Simulation summary

According to HSE06, the (10-10) facet of Sn2In3PtY3 (P-62m) (6.5 Å thick layer) has a calculated energy gap of 0.0 eV.
According to PBEsol+SOC, the (1 0 1) facet of U2O2Te (I4/mmm) (7.4 Å thick layer) (remark: doubtful) has a density of electronic states g(E) within roughly 0.2 eV on either side of the Fermi level of 1.823 states/eV per atom.
At the r2SCAN level, Ni2CuAl2 (P3m1) shows a unit cell dimension a of 3.959 angstrom, a c of 9.666 angstrom, a D_calc of 5.945 g/cm3, a mean NN distance of 2.385 angstrom and a shortest interatomic distance of 2.336 angstrom.
According to r2SCAN+rVV10, CrSeI (P21/m) (remark: doubtful) has an electron effective mass of 1.46 m₀.
According to PBEsol, Sc3As2Se (C2/c) has a volume per atom of 20 Å³/atom.
According to r2SCAN, the (100) surface of MgRuGa (Amm2) (14.7 Å film) has a surface energy of 1.4 J m⁻².
At the HSE06 level, a neutral O vacancy in KHO (P21/c) (24-atom cell) shows a calculated largest E_g near the Fermi energy of 5.166 eV and a calculated highest occupied to lowest unoccupied eigenvalue gap of 5.166 eV.
According to HSE12, a barium substitutional on strontium (Ba_Sr) in Hg3Sr (P63/mmc) (1/6 substitution) has a density of electronic states g(E) within roughly 0.4 eV on either side of the Fermi level of 0.429 states/eV per atom.
According to HSE06, HgBa2Sb2 (Cmc21) has a volume per atom of 38 Å³/atom.
According to OFR2, a neutral tin vacancy (V_Sn) (next to 6 S) in SnHfS2Te2 (P3m1) (36-site supercell) has a density of electronic states g(E) within roughly 0.4 eV on either side of the Fermi level of 0.636 states/eV per atom.
At the r2SCAN level, the (101) surface of U2SbN2 (I4/mmm) (3.6 Å film) (remark: doubtful) shows a work function Φ of 2.8 eV.
At the HSE06 level, Ir2Sr2Ba2O9 (P-3m1) shows a maximum site-projected spin moment of 1.170 μ_B.